* Hf$_{0.5}$Zr$_{0.5}$O$_{2}$ (polar orthorhombic, Pca2_1) co-doped with Y on 6.25% and Ge on 3.12% of cation sites, with charge-compensating vacancies on 1.56% of the O sublattice, σ = 0, Zr$_{15}$Hf$_{14}$Y$_{2}$GeO$_{63}$ SQS (one configuration), lowest path found for P reversal of 32 f.u., no constraint on the path: r2SCAN+rVV10 (remark: not checked against measurements) switching barrier 32.0 meV per formula unit
* polar orthorhombic (Pca21) HfO2 with Ce on 12.5% of the cation sites, with the dopants clustered on neighbouring sites, stress-free, Hf28Ce4O64 cell, uniform polarization reversal with the polar and spacer layers swapping roles: r2SCAN (remark: not checked against measurements; another path to the same state is lower) switching barrier 52.1 meV per formula unit
* Te-doped polar orthorhombic Hf$_{0.5}$Zr$_{0.5}$O$_{2}$ (Pca2₁) with Te on 3.12% of cation sites, σ = 0, Zr$_{16}$Hf$_{15}$TeO$_{64}$ SQS (one configuration), lowest path found for P reversal of 32 f.u., no constraint on the path: r2SCAN (remark: not checked against measurements) switching barrier 62.4 meV per formula unit
* Zn-Ti co-doped wurtzite GaN with 25% Zn and 25% Ti on the cation sites, σ = 0, Ga$_{24}$Zn$_{12}$Ti$_{12}$N$_{48}$ SQS (one configuration), lowest path found for P reversal of 48 f.u., no constraint on the path: LDA (remark: not checked against measurements) switching barrier 90.5 meV per formula unit
* wurtzite GaN alloyed with Y at 16.7% of the cation sites, (0001) layer under equibiaxial strain of +2%, one Ga$_{40}$Y$_{8}$N$_{48}$ special quasi-random cell, domain-wall-free polarity inversion through the h-BN-like layered structure: PBEsol (remark: not checked against measurements) switching barrier 336.3 meV per formula unit, energy of the reversed state relative to the start, with the dopants left in place 0.8 meV per formula unit
* HfO$_{2}$ (polar orthorhombic, Pca2_1) co-doped with Al on 6.25% and Y on 6.25% of cation sites, with charge-compensating vacancies on 3.12% of the O sublattice, fully relaxed at zero stress, one Hf$_{28}$Al$_{2}$Y$_{2}$O$_{62}$ special quasirandom structure, uniform switching path that exchanges the polar and spacer layers: HSE06 on r2SCAN+rVV10 geometries (remark: not checked against measurements; the polar phase is strongly distorted) switching barrier 33.4 meV per formula unit
* Mg-doped polar orthorhombic HfO$_{2}$ (Pca2₁) with Mg on 3.12% of cation sites and charge-compensating vacancies on 1.56% of O sites, (001) film, biaxial strain ε = -1%, one Hf$_{31}$MgO$_{63}$ quasirandom cell, lowest-lying unconstrained +P to −P path found, 32 f.u.: LDA (remark: not checked against measurements; the path passes a structure below both polar states) switching barrier 32.7 meV per formula unit
* ZrO$_{2}$:(Ga,Ta) in the polar Pca2₁ phase, on 3.12% and 3.12% of cation sites respectively, σ = 0, Zr$_{30}$GaTaO$_{64}$ SQS (one configuration), lowest path found for P reversal of 32 f.u., no constraint on the path: LDA (remark: not checked against measurements) switching barrier 18.5 meV per formula unit
* HfO$_{2}$:(La,W) in the polar Pca2₁ phase, on 6.25% and 3.12% of cation sites respectively, fully relaxed at zero stress, one Hf$_{29}$La$_{2}$WO$_{64}$ special quasirandom structure, uniform switching path that exchanges the polar and spacer layers: HSE06 on r2SCAN+rVV10 geometries (remark: not checked against measurements; may be too low, as this method's own top may lie elsewhere; another path to the same state is lower) switching barrier 33.4 meV per formula unit
* Al-doped polar orthorhombic HfO$_{2}$ (Pca2₁) with Al on 6.25% of cation sites and charge-compensating vacancies on 1.56% of O sites, (111) thin film, in-plane biaxial strain +1%, one Hf$_{30}$Al$_{2}$O$_{63}$ quasirandom supercell, homogeneous ferroelectric switching along the Pbcm path in which O²⁻ penetrates the cation planes: r2SCAN (remark: not checked against measurements) switching barrier 181.4 meV per formula unit, energy of the reversed state relative to the start, with the dopants left in place 16.8 meV per formula unit, spontaneous polarization (half the charge switched along c) 75.9 μC/cm²
* Ca-Ta co-doped wurtzite GaN with 4.17% Ca and 2.08% Ta on the cation sites, zero stress, single Ga$_{45}$Ca$_{2}$TaN$_{48}$ SQS, homogeneous polarization switching via the nonpolar h-BN-like phase: HSE06 on r2SCAN+rVV10 geometries (remark: not checked against measurements) switching barrier 428.6 meV per formula unit
* Si-doped polar orthorhombic HfO$_{2}$ (Pca2₁) with Si on 6.25% of cation sites, (001)-oriented film at 0% epitaxial strain, biaxial, one Hf$_{30}$Si$_{2}$O$_{64}$ special quasirandom structure, uniform switching through the t-phase: r2SCAN (remark: not checked against measurements; the tetragonal structure is distorted) switching barrier 28.8 meV per formula unit, energy of the reversed state relative to the start, with the dopants left in place 15.3 meV per formula unit, spontaneous polarization (half the charge switched along c) 38.5 μC/cm²
* polar orthorhombic (Pca21) ZrO2 with Ce on 6.25% of the cation sites, with the dopants filling adjacent cation planes in turn, normal to the polar phase's b axis, stress-free, Zr30Ce2O64 cell, uniform polarization reversal with oxygen crossing the cation planes, through Pbcm: PBEsol (remark: not checked against measurements) switching barrier 137.2 meV per formula unit, energy of the reversed state relative to the start, with the dopants left in place -0.1 meV per formula unit, spontaneous polarization (half the charge switched along c) 67.9 μC/cm²
* wurtzite AlN with Sc on 16.7% of the cation sites, (0001) film at +3% biaxial strain, one quasi-random Al40Sc8N48 cell, uniform polarization reversal through the layered hexagonal structure: r2SCAN+rVV10 (remark: not checked against measurements) switching barrier 134.7 meV per formula unit, energy of the reversed state relative to the start, with the dopants left in place 0.6 meV per formula unit
* wurtzite Al0.67Sc0.33N with Ti on 2.08% of the cation sites and C on 2.08% of the anion sites, stress-free, one quasi-random Al31Sc16TiCN47 cell, uniform polarization reversal through the layered hexagonal structure: r2SCAN (remark: not checked against measurements) switching barrier 85.1 meV per formula unit, energy of the reversed state relative to the start, with the dopants left in place 2.0 meV per formula unit, spontaneous polarization (half the charge switched along c) 109.2 μC/cm²
* Ca-Ge co-doped wurtzite AlN with 8.33% Ca and 8.33% Ge on the cation sites, σ = 0, Al$_{40}$Ca$_{4}$Ge$_{4}$N$_{48}$ SQS (one configuration), lowest path found for P reversal of 48 f.u., no constraint on the path: HSE06 on r2SCAN+rVV10 geometries (remark: not checked against measurements) switching barrier 76.1 meV per formula unit
* ZrO$_{2}$:(Gd,Nb) in the polar Pca2₁ phase, on 12.5% and 12.5% of cation sites respectively, zero stress, single Zr$_{24}$Gd$_{4}$Nb$_{4}$O$_{64}$ SQS, homogeneous polarization switching via Pbcm, O ions crossing the cation planes: PBEsol (remark: not checked against measurements) switching barrier 112.7 meV per formula unit, energy of the reversed state relative to the start, with the dopants left in place 0.7 meV per formula unit, spontaneous polarization (half the charge switched along c) 66.7 μC/cm²
* polar o-phase (Pca21) Hf$_{0.75}$Zr$_{0.25}$O$_{2}$ containing uncompensated O vacancies at a site concentration of 4.69%, zero stress, single Hf$_{24}$Zr$_{8}$O$_{61}$ SQS, homogeneous polarization switching via Pbcm, O ions crossing the cation planes: HSE06 on r2SCAN+rVV10 geometries (remark: not checked against measurements) switching barrier 168.3 meV per formula unit
* Sr-doped polar orthorhombic HfO$_{2}$ (Pca2₁) with Sr on 3.12% of cation sites and charge-compensating vacancies on 1.56% of O sites, (001)-oriented film at -2% epitaxial strain, biaxial, one Hf$_{31}$SrO$_{63}$ special quasirandom structure, uniform switching through the t-phase: LDA (remark: not checked against measurements; the tetragonal structure is distorted) switching barrier 68.7 meV per formula unit, energy of the reversed state relative to the start, with the dopants left in place 35.1 meV per formula unit, spontaneous polarization (half the charge switched along c) 56.6 μC/cm²
* wurtzite ZnO alloyed with Ca at 4.17% of the cation sites, zero stress, single Zn$_{46}$Ca$_{2}$O$_{48}$ SQS, homogeneous polarization switching via the nonpolar h-BN-like phase: PBEsol (remark: not checked against measurements) switching barrier 113.6 meV per formula unit, energy of the reversed state relative to the start, with the dopants left in place 0.0 meV per formula unit, spontaneous polarization (half the charge switched along c) 83.9 μC/cm²
* polar o-phase of HfO$_{2}$ (Pca2₁), (011) orientation, +1% biaxial strain, uniform P reversal, +P → tetragonal → -P: r2SCAN+rVV10 (remark: not checked against measurements; the tetragonal structure is no minimum here, so the path may pass by others) switching barrier 88.9 meV per formula unit, spontaneous polarization (half the charge switched along c) 51.4 μC/cm², spontaneous polarization (normal to the film) 35.9 μC/cm²
* wurtzite Al$_{0.67}$Sc$_{0.33}$N in which Ca replaces 4.17% of the cations and O replaces 4.17% of the anions, zero stress, single Al$_{30}$Sc$_{16}$Ca$_{2}$N$_{46}$O$_{2}$ SQS, homogeneous polarization switching via the nonpolar h-BN-like phase: r2SCAN (remark: not checked against measurements) switching barrier 100.0 meV per formula unit, energy of the reversed state relative to the start, with the dopants left in place 4.5 meV per formula unit, spontaneous polarization (half the charge switched along c) 102.4 μC/cm²
* polar o-phase (Pca21) Hf$_{0.5}$Zr$_{0.5}$O$_{2}$ containing uncompensated O vacancies at a site concentration of 1.56%, (001) thin film, in-plane biaxial strain -2%, one Hf$_{16}$Zr$_{16}$O$_{63}$ quasirandom supercell, homogeneous ferroelectric switching along the Pbcm path in which O²⁻ penetrates the cation planes: LDA (remark: not checked against measurements) switching barrier 120.9 meV per formula unit, energy of the reversed state relative to the start, with the dopants left in place 0.1 meV per formula unit, spontaneous polarization (half the charge switched along c) 65.8 μC/cm²
* Er-doped polar orthorhombic HfO$_{2}$ (Pca2₁) with Er on 6.25% of cation sites and charge-compensating vacancies on 1.56% of O sites, σ = 0, Hf$_{30}$Er$_{2}$O$_{63}$ SQS (one configuration), lowest path found for P reversal of 32 f.u., no constraint on the path: r2SCAN+rVV10 (remark: not checked against measurements) switching barrier 51.7 meV per formula unit
* wurtzite Al$_{0.75}$Sc$_{0.25}$N alloyed with La at 4.17% of the cation sites, zero stress, single Al$_{34}$Sc$_{12}$La$_{2}$N$_{48}$ SQS, homogeneous polarization switching via the nonpolar h-BN-like phase: LDA (remark: not checked against measurements) switching barrier 128.5 meV per formula unit, energy of the reversed state relative to the start, with the dopants left in place 11.7 meV per formula unit, spontaneous polarization (half the charge switched along c) 114.8 μC/cm²
* Hf$_{0.5}$Zr$_{0.5}$O$_{2}$:(Lu,Ta) in the polar Pca2₁ phase, on 12.5% and 12.5% of cation sites respectively, σ = 0, Hf$_{12}$Zr$_{12}$Lu$_{4}$Ta$_{4}$O$_{64}$ SQS (one configuration), lowest path found for P reversal of 32 f.u., no constraint on the path: r2SCAN+rVV10 (remark: not checked against measurements) switching barrier 42.4 meV per formula unit
* Ca-doped polar orthorhombic ZrO$_{2}$ (Pca2₁) with Ca on 3.12% of cation sites and charge-compensating vacancies on 1.56% of O sites, (111)-oriented film at +1% epitaxial strain, biaxial, one Zr$_{31}$CaO$_{63}$ special quasirandom structure, uniform switching through the t-phase: HSE06 on r2SCAN+rVV10 geometries (remark: not checked against measurements) switching barrier 23.9 meV per formula unit
* Si-doped polar orthorhombic ZrO$_{2}$ (Pca2₁) with Si on 6.25% of cation sites, film orientation (001), biaxial strain -1%, one Zr$_{30}$Si$_{2}$O$_{64}$ SQS, switching path: uniform, polar ↔ spacer layer swap: PBEsol (remark: not checked against measurements) switching barrier 13.6 meV per formula unit, energy of the reversed state relative to the start, with the dopants left in place 0.0 meV per formula unit, spontaneous polarization (half the charge switched along c) 44.5 μC/cm²
* wurtzite ZnO alloyed with Mg at 41.7% of the cation sites, zero stress, single Zn$_{28}$Mg$_{20}$O$_{48}$ SQS, homogeneous polarization switching via the nonpolar h-BN-like phase: r2SCAN+rVV10 (remark: not checked against measurements) switching barrier 40.1 meV per formula unit, energy of the reversed state relative to the start, with the dopants left in place 0.0 meV per formula unit
* polar orthorhombic Pca2_1 phase of HfO$_{2}$ with 12.5% of its cations replaced by Y plane by plane in adjacent planes normal to its a axis and 3.12% of its O sites vacant for charge compensation, stress-free Hf$_{28}$Y$_{4}$O$_{62}$ supercell, uniform polarization switching with interchange of the polar and nonpolar layers: LDA (remark: not checked against measurements) switching barrier 60.7 meV per formula unit, energy of the reversed state relative to the start, with the dopants left in place 43.4 meV per formula unit, spontaneous polarization (half the charge switched along c) 46.4 μC/cm²
* Zn-Mo co-doped wurtzite AlN with 12.5% Zn and 4.17% Mo on the cation sites, σ = 0, Al$_{40}$Zn$_{6}$Mo$_{2}$N$_{48}$ SQS (one configuration), lowest path found for P reversal of 48 f.u., no constraint on the path: HSE06 on r2SCAN+rVV10 geometries (remark: not checked against measurements) switching barrier 80.5 meV per formula unit
* Al-doped polar orthorhombic ZrO$_{2}$ (Pca2₁) with Al on 6.25% of cation sites and charge-compensating vacancies on 1.56% of O sites, zero stress, single Zr$_{30}$Al$_{2}$O$_{63}$ SQS, homogeneous polarization switching via Pbcm, O ions crossing the cation planes: PBEsol (remark: not checked against measurements) switching barrier 126.5 meV per formula unit, energy of the reversed state relative to the start, with the dopants left in place 13.5 meV per formula unit, spontaneous polarization (half the charge switched along c) 72.2 μC/cm²